Task: estimate the DFT (r2SCAN) result for NiPtAg2 in P4mm.
Answer: total magnetic moment per atom 0.00 μ_B/atom

Q: What does DFT (r2SCAN) give for MgCoNi2C in P4/mmm?
A: The total magnetic moment per atom is 0.23 μ_B/atom.

Q: What does r2SCAN+U give for K3Sc3MoO8 in C2/m?
A: The total magnetic moment per atom is 0.00 μ_B/atom.

Task: estimate the DFT (r2SCAN) result for V5Sn in Cmmm.
Answer: total magnetic moment per atom 0.00 μ_B/atom

Q: What does DFT (r2SCAN) give for Ir2VSi in P4/mmm?
A: The total magnetic moment per atom is 0.00 μ_B/atom.

Task: estimate the DFT (r2SCAN) result for YbTcRhSi2 in I-4m2.
Answer: total magnetic moment per atom 0.00 μ_B/atom

Q: What does DFT (r2SCAN) give for Gd3BiO7 in P-1?
A: The total magnetic moment per atom is 0.00 μ_B/atom.

Q: What does DFT (r2SCAN) give for titanium in Fmmm?
A: The total magnetic moment per atom is 0.00 μ_B/atom.